First-principles data

When InS (Pnnm, no. 58) (initial structure: P21/c) is calculated with DFT (PBE) (remark: doubtful: it includes the strain energy of another functional's geometry), the energy relative to the Pnnm phase is 0.13 meV atom⁻¹. When CoSb2 (Pa-3, no. 205) is calculated with DFT-LDA (remark: doubtful: it includes the strain energy of another functional's geometry), the energy relative to the Pnnm phase is 149.2 meV atom⁻¹.